Simulation summary

- chromium(II) sulfide (CrS) (P63/mmc): RPA@PBEsol (remark: not the ground state; doubtful: it includes the strain energy of another functional's geometry) formation energy -0.60 eV/atom [observed: CrS (phase not stated): formation enthalpy -150.5 kJ/mol (298.15 K)]
- BeHg3SeTe3 (Amm2), at 2 GPa: TASK onset of strong absorption (10 per μm) 2.074 eV, reflectance at 589 nm 31.09 %, refractive index at 589 nm 3.441, extinction coefficient at 589 nm 0.500, refractive index at 193 nm 2.189, extinction coefficient at 193 nm 1.632
- Sc4Si2N (I4/mmm): PBEsol density of states within about 0.2 eV of the Fermi level 0.850 states/eV per atom
- Hf3Co4Ga (P4/mmm): PET-OMat-S (machine-learned potential) (remark: without LO-TO splitting) highest zone-center phonon 210 cm-1
- Pd2AgCu2In (P-6m2): r2SCAN reflectance at 589 nm 67.04 %, refractive index at 589 nm 1.688, extinction coefficient at 589 nm 3.642, refractive index at 193 nm 1.356, extinction coefficient at 193 nm 1.573
- Mg2La3Sn (Cmmm): PBEsol+SOC density of states within about 0.2 eV of the Fermi level 1.009 states/eV per atom
- Ba2Ag2ZnO2Te2 (I4/mmm): SevenNet-0+D3(BJ) (machine-learned potential) elastic constant C44 24.85 GPa, Poisson's ratio (Hill average) 0.327, longitudinal speed of sound in a polycrystal 3.496 km/s, transverse speed of sound in a polycrystal 1.771 km/s, elastic Debye temperature 210.9 K
- V6RhGa (Pm-3), -2.25% (110) biaxial strain: r2SCAN volume 13.1 Å³/atom